Simulation summary

Compound; Space group; Case; Functional; Remark; Conduction-band effective mass [m_e]; experiment
hexagonal GeSnSeTe; P6_3mc; -; GLLB-SC; -; 0.33; -
rhombohedral B7NP6; R3m; -; DFT-PBEsol; doubtful; 0.36; -
hexagonal xenon; P6_3/mmc; at 3 GPa; HSE06+D3; -; 0.32; -
C4H9N5; C2/c; -0.5% biaxial strain in the (001) plane; DFT (r2SCAN); -; 4.08; -
trigonal Cd6SSeTe4; P3m1; -; SCAN; -; 0.09; -
monoclinic Cu2MgGeS2Te2; C2; -; DFT (r2SCAN); -; 0.15; -
C26H10F2N4S2; P-1; at 2 GPa; LAK; -; 1.05; -
orthorhombic C8O4S2; Pnnm; -; r²SCAN+D4; doubtful; 2.69; -
tetragonal AgInGeS4; I-4; -; TASK; -; 0.34; -
trigonal bismuth telluride; P-3m1; -2% biaxial strain in the (0001) plane; rev-vdW-DF2; -; 0.11; unstrained Bi2Te3 (tetradymite, R-3m): electron mass 0.58 m_e (density-of-states)
rhombohedral ordered Ge1.5Si1.5N4; R3; +3% uniaxial strain along [0001], other dimensions held; DFT-PBEsol; -; 0.31; -
rhombohedral SrSnZr2O6; R3; at 16 GPa; DFT (r2SCAN); -; 0.72; -